First-principles data

α-cristobalite SiO2(101) surface with 4.9 single silanols/nm², etch step (*NH)SiF(CH3)2 + HF(g) → *NH2 + SiF2(CH3)2(g) (HF breaking the last Si-N back bond), cell area 1.63 nm²; HSE06-D3(BJ)//r²SCAN+rVV10 with a ωB97M-V cluster correction (remark: r2SCAN+rVV10 missed its lab check on barriers); activation barrier (from the adsorbed state): 0.62 eV; transition-state energy (relative to the separated reactants): 0.31 eV; reverse barrier (from the adsorbed products): 1.28 eV